Q: What does HSE06 on r2SCAN geometries give for an In atom (bonded to 5 O at 2.05 to 2.24 Å) in amorphous In-Ga-O with In:Ga = 1:2 (quenched structure 6, no defects) (remark: such values missed their lab check, which had only other elements; a learned potential made the glass)?
A: The quadrupole coupling C_Q of ¹¹⁵In is -298 MHz.

Task: estimate the LAK on r2SCAN geometries result for an O atom (bonded to 1 In, 1 Ga and 1 Zn; 3.78 Å from the defect) at interstitial H (charge -1; as a hydroxyl; nearest metals Ga at 2.5 Å, In at 2.7 Å, In at 2.8 Å, In at 3.0 Å and Ga at 3.0 Å) in amorphous In-Ga-Zn oxide (In:Ga:Zn = 2:3:1) (remark: such values missed their lab check; a learned potential made the glass; it may ionize in a larger cell; metals trap two of the electrons, and in HSE06 such forms are almost never as stable as charge +1).
Answer: quadrupole coupling C_Q of ¹⁷O 5.08 MHz

Q: What does DFT-HSE06 give for an N vacancy with added 2 H near the interface of pseudomorphic Al0.25Ga0.75N on GaN(0001) (1.0 Å into the Al0.25Ga0.75N from interface 1, the Ga face, (0001), of GaN against Al0.25Ga0.75N) (remark: one site in one model)?
A: The net spin moment (charge state -1) is 0.00 μB.

Q: What does DD-r2SCAN give for the (V_{Ga}–Mg_{Ga}) defect complex in beta-gallia (at Ga sites with 4 O neighbors (average 1.84 Å) and 4 O neighbors (average 1.84 Å), spin moment 2 μB in the +2 charge state and 1 μB in the +1 charge state) (remark: the same atoms are lower as another defect)?
A: The transition level above valence band (+2/+1) is 1.39 eV and the transition level below conduction band (+2/+1) is 4.15 eV.

Task: estimate the DFT-r2SCAN result for a Zn atom (bonded to 4 O at 1.96 to 2.06 Å) in amorphous In-Ga-Zn oxide (In:Ga:Zn = 2:1:2) (defect-free, quenched sample 5) (remark: such values missed their lab check; a learned potential made the glass).
Answer: quadrupole coupling C_Q of ⁶⁷Zn 38.3 MHz and field-gradient asymmetry η 0.32

Q: What does r2SCAN+rVV10 give for Al-doped monoclinic ZrO₂ (P21/c) with Al on 12.5% of cation sites and charge-compensating vacancies on 3.12% of O sites (Zr₂₈Al₄O₆₂ SQS supercell, one configuration, matched to the polar phase's (001) plane at +2% biaxial strain, own lowest-energy orientation) (remark: not checked against measurements)?
A: The mean static permittivity (at fixed strain) is 19.1, the static permittivity normal to the film (at fixed strain, with its long axis in the film's plane and its twofold axis in the film's plane) is 20.5, the mean optical permittivity is 4.64, the lowest principal static permittivity (at fixed strain) is 16.7, the middle principal static permittivity (at fixed strain) is 19.7 and the highest principal static permittivity (at fixed strain) is 20.9.

Task: estimate the r2SCAN+rVV10 result for a surface Ta atom (bonded to H and 10 Ta; level with the adsorbate-free surface's top heavy atom; one of 2 alike) beside reacted HBr (split into Br (on Ta) and H (on Ta)) on clean (110) surface of tantalum (adsorbed at an areal density of 0.81/nm²) (remark: other products may be lower).
Answer: bond length Ta-H 2.01 Å, shortest bond length Ta-Ta 2.76 Å and longest bond length Ta-Ta 3.34 Å

Q: What does DD-PBE0 on HSE06 geometries give for the point defect Mn_{Sn} in rutile tin(IV) oxide (charge -1, spin 2, about C2h symmetry, nucleus: Sn with 6 O at 2.04 to 2.08 Å, 3.69 Å from the atom with the most spin, mean of 4 alike)?
A: The net spin on the atom (in its Voronoi cell) is 0.003 electrons.